{"compound": "reaction Rh(EtCp)(chd)(g) + 9/2 CH3CH(CH3)OH(g) → Rh(s) + 9/2 CH3C(CH3)O(g) + 13/2 C2H4(g)", "system": "chd: 1,3-cyclohexadiene", "method": "CCSD(T) with measured sublimation enthalpies", "reaction enthalpy at 298 K [eV]": 4.39}
{"compound": "reaction Ru(C2H5)Cp(CO)2(g) + 19 O3(g) → Ru(s) + 7 CO2(g) + 2 CO(g) + 19 O2(g) + 5 H2O(g)", "method": "ωB97M(2) with measured sublimation enthalpies", "remark": "the same calculation in ωB97M-V missed its lab check", "reaction enthalpy at 298 K [eV]": -75.19}
{"compound": "the reaction Ti(CH3CH(CH3)O)4(g) + 2 Al(N(CH3)2)3(g) → TiAl2(s) + 4 CH3CHCH2(g) + 2 CH3NCH2(g) + 4 HCN(g) + 4 CO(g) + 13 H2(g)", "method": "ωB97M(2) with measured sublimation enthalpies and rev-vdW-DF2's formation energy of the solid", "remark": "the same calculation in ωB97M-V missed its lab check", "reaction enthalpy at 298 K [eV]": 21.28}
{"compound": "the reaction 2 AlH3(N(CH3)3)(g) + 2 MoOCl4(g) → Mo(s) + MoO2Cl2(g) + 2 AlCl3(g) + 2 N(CH3)3(g) + 3 H2(g)", "method": "CCSD(T) with measured sublimation enthalpies", "reaction enthalpy at 298 K [eV]": -7.14}
{"compound": "reaction Ir(C2H4)2Cp(g) + 5/2 CH3CH(CH3)OH(g) → Ir(s) + 5/2 CH3C(CH3)O(g) + 9/2 C2H4(g)", "method": "CCSD(T) with measured sublimation enthalpies", "reaction enthalpy at 298 K [eV]": 1.75}
{"compound": "reaction of gaseous TiCl4 with 4 SiH3CH3(g) to give solid TiSi2, 2 SiCl2(g), 4 H2(g) and 4 CH4(g)", "method": "CCSD(T) with measured sublimation enthalpies and rev-vdW-DF2's formation energy of the solid", "reaction enthalpy at 298 K [eV]": 1.14}
{"compound": "reaction Ti(CH3CH(CH3)O)4(g) + Al(C2H5)3(g) → TiAl(s) + 2 CH3CH2CH3(g) + 2 CH3CHCH2(g) + C2H4(g) + 4 CO(g) + 11/2 H2(g)", "method": "ωB97M-V with measured sublimation enthalpies and rev-vdW-DF2's formation energy of the solid", "remark": "this method missed its lab check", "reaction enthalpy at 298 K [eV]": 9.47}
{"compound": "reaction 1/2 Co2(CO)8(g) + 2 SiH4(g) → CoSi2(s) + 4 CO(g) + 4 H2(g)", "method": "ωB97M(2) with measured sublimation enthalpies and rev-vdW-DF2's formation energy of the solid", "remark": "the same calculation in ωB97M-V missed its lab check", "reaction enthalpy at 298 K [eV]": 2.45}
{"compound": "overall reaction MoCl4(g) + 4 SiH4(g) = MoSi2(s) + 2 SiCl2(g) + 8 H2(g)", "method": "ωB97M-V with measured sublimation enthalpies and rev-vdW-DF2's formation energy of the solid", "remark": "this method missed its lab check", "reaction enthalpy at 298 K [eV]": -2.59}
{"compound": "reaction Ni(tmeda)Cl2(g) + 5/2 SiH3CH3(g) → NiSi2(s) + tmeda(g) + 1/2 SiCl4(g) + 5/2 H2(g) + 5/2 CH4(g)", "system": "tmeda: tetramethylethylenediamine", "method": "CCSD(T) with measured sublimation enthalpies and rev-vdW-DF2's formation energy of the solid", "reaction enthalpy at 298 K [eV]": -2.19}